Calculated properties

1. Ta₃W₃N₄ (space group P4mm), O replacing N (site 4 of 4), 25% O substitution: WC electronic density of states near the Fermi level (within about 0.4 eV) 0.336 states/eV per atom
2. ilmenite-type ZnTiO3 (space group R-3), (0001) surface, 4.7 Å film: SevenNet-l3i5 (machine-learned potential) γ_surf 0.5 J m-2
3. CoFe (space group R3̄m), (112̄0) facet, 6.3 Å thick film: PET-OMat-S (machine-learned potential) γ_surf 2.5 J m-2
4. Hf₂CN (space group R3̄m), neutral N on the C site, 52-atom supercell: PBEsol avg. 1NN radial relaxation around the defect (+ outward, − inward) 0.015 Å, maximum host-atom displacement 0.016 Å